Simulation summary

| crystal | symmetry | system | method | work function Φ [eV] |
|---|---|---|---|---|
| PdBr3 | No. 12 | 2D sheet, 2 layers | HSE06+D3(BJ) | 6.01 |
| W2B (101) surface | No. 140 | 7.2 Å film | r²SCAN | 4.30 |
| Au2MgCa (11-20) surface | No. 166 | 11.6 Å film | DFT-LDA | 3.84 |
| Rh2TaMg (100) surface | No. 139 | 6.3 Å film | HSE | 4.41 |